With PBEsol, we obtain for NaBaSrO₆Cl (space group F4̄3m) a density ρ of 5.122 g cm⁻³, an avg. NN distance rNN of 1.969 Å, a lattice parameter a of 7.895 Å, an average nearest-neighbor distance around Sr (CN = 12) of 2.806 Å and an average nearest-neighbor distance around Ba (CN = 12) of 2.806 Å.

Calculations on PbSi5Ge4C2 (space group Cm) with r²SCAN yield a density ρ of 4.910 g cm⁻³, an avg. NN distance rNN of 2.139 Å, a lattice parameter a of 16.42 Å, a b lattice parameter of 3.733 Å, a cell parameter along the c axis of 7.488 Å and a β (conventional cell) of 102.6 degrees.

Calculations on ordered Zn₀.₇₅Cd₀.₂₅SeO₃ (space group P1̄) with PBEsol yield a density ρ of 5.725 g cm⁻³, an avg. NN distance rNN of 1.812 Å, a lattice parameter a of 5.085 Å, a b lattice parameter of 5.993 Å, a cell parameter along the c axis of 7.773 Å and an average nearest-neighbor distance around Cd (CN = 6) of 2.315 Å.

With r²SCAN+D3(BJ), we obtain for MoW₂VS₈ (space group Pmm2) a density ρ of 6.033 g cm⁻³, an avg. NN distance rNN of 2.378 Å, a lattice parameter a of 3.170 Å, a b lattice parameter of 12.18 Å, a cell parameter along the c axis of 5.497 Å and an average nearest-neighbor distance around W (CN = 6) of 2.395 Å.

Calculations on ordered Sn₀.₅Si₂Ge₁.₅C (space group Imm2) with PBE yield a density ρ of 4.416 g cm⁻³, an avg. NN distance rNN of 2.109 Å, a lattice parameter a of 3.552 Å, a b lattice parameter of 18.68 Å, a cell parameter along the c axis of 5.361 Å and an average nearest-neighbor distance around Ge (CN = 4) of 2.430 Å.

With PBE, we obtain for Sc3In2GaN6 (space group C2) a density ρ of 6.082 g cm⁻³, an avg. NN distance rNN of 2.226 Å, a lattice parameter a of 5.584 Å, a b lattice parameter of 9.621 Å, a cell parameter along the c axis of 5.586 Å and a β (conventional cell) of 109.4 degrees.

With PBE, we obtain for PdSeS (space group P213) a density ρ of 6.305 g cm⁻³, an avg. NN distance rNN of 2.348 Å, a lattice parameter a of 6.119 Å, an average nearest-neighbor distance around Se (CN = 4) of 2.528 Å and an average nearest-neighbor distance around S (CN = 4) of 2.468 Å.

With PBE, we obtain for CsRbSnBrCl₅ (space group Imm2) a density ρ of 3.251 g cm⁻³, an avg. NN distance rNN of 2.780 Å, a lattice parameter a of 7.535 Å, a b lattice parameter of 7.603 Å, a cell parameter along the c axis of 10.60 Å and a ⟨dNN⟩ for Br of 2.635 Å.

With PBE+D3(BJ), we obtain for Al₄B₄N₄As₃P (space group P6̄m2) a density ρ of 3.269 g cm⁻³, an avg. NN distance rNN of 1.850 Å, a lattice parameter a of 6.451 Å, a cell parameter along the c axis of 6.525 Å, an average nearest-neighbor distance around As (CN = 3) of 1.881 Å and an average nearest-neighbor distance around P (CN = 3) of 1.806 Å.

Calculations on Ta3NbV2N6 (space group P3) with PBE yield a density ρ of 10.42 g cm⁻³, an avg. NN distance rNN of 2.038 Å, a lattice parameter a of 5.144 Å, a cell parameter along the c axis of 5.715 Å, an average nearest-neighbor distance around V (CN = 3) of 2.032 Å and an average nearest-neighbor distance around Nb (CN = 3) of 2.023 Å.

With r²SCAN, we obtain for ordered Hf₂.₅Zr₀.₅N₂ (space group Pm) a density ρ of 12.43 g cm⁻³, an avg. NN distance rNN of 2.261 Å, a lattice parameter a of 5.558 Å, a b lattice parameter of 3.209 Å, a cell parameter along the c axis of 8.003 Å and a β (conventional cell) of 103.3 degrees.

Calculations on Nb₆O₃Si₂C (space group C2) with PBEsol yield a density ρ of 7.318 g cm⁻³, an avg. NN distance rNN of 2.264 Å, a lattice parameter a of 4.380 Å, a b lattice parameter of 10.73 Å, a cell parameter along the c axis of 6.670 Å and a β (conventional cell) of 102.7 degrees.